With r2SCAN+rVV10, we obtain for the (0001) surface of Ba3MgS3Cl2 (P63/mcm) a specific surface energy of 0.60 J/m².

Measurements on In (I4/mmm) find a mean surface energy of 0.63 J/m² (generally measured just below melting point). Calculations on the (001) surface of In (I4/mmm) with PBE yield a specific surface energy of 0.33 J/m².

Calculations on the (11-20) surface of Lu2In (P63/mmc) with PBE yield a specific surface energy of 0.97 J/m².

When WC (P-6m2) is measured, the mean surface energy is 2.8 J/m². Calculations on the (10-10) surface of hexagonal WC (P-6m2) with r2SCAN+rVV10 yield a specific surface energy of 4.35 J/m².

Calculations on a (110)-oriented cubic ReGa4 surface (Im-3m) (same facet, different termination) with r2SCAN yield a specific surface energy of 1.21 J/m².

With r2SCAN+rVV10, we obtain for a (10-12)-oriented hexagonal CuSbTe2 surface (P63mc) (remark: may be polar) a specific surface energy of 0.37 J/m².

With r2SCAN+rVV10, we obtain for a (010)-oriented orthorhombic ThCoGa4 surface (Cmcm) (without spin polarization) a specific surface energy of 1.54 J/m².

With r2SCAN+rVV10, we obtain for the (010) surface of MoGeB (Cmcm) a specific surface energy of 0.50 J/m².

With r2SCAN, we obtain for the (0001) surface of CsLa5H5S4 (R3m) a specific surface energy of 0.43 J/m².

Calculations on a (010)-oriented orthorhombic Mg5Cu3Sb5 surface (Imm2) with r2SCAN yield a specific surface energy of 0.71 J/m².

With PBE, we obtain for a (001)-oriented tetragonal NaCu2Se2 surface (I4/mmm) (same facet, different termination) a specific surface energy of 0.29 J/m².

With r2SCAN+rVV10, we obtain for a (100)-oriented cubic NaPt3B surface (Pm-3m) a specific surface energy of 1.60 J/m².

With PBE, we obtain for a (112)-oriented tetragonal La2Tl surface (I4/mmm) a specific surface energy of 0.68 J/m².

Calculations on a (112)-oriented tetragonal BaAg2Si2 surface (I4/mmm) with PBE yield a specific surface energy of 0.64 J/m².

With r2SCAN, we obtain for a (10-10)-oriented hexagonal YCo3B2 surface (P6/mmm) a specific surface energy of 2.65 J/m².

With r2SCAN+rVV10, we obtain for a (11-20)-oriented hexagonal antiperovskite Ba3SbN surface (P63/mmc) a specific surface energy of 0.70 J/m².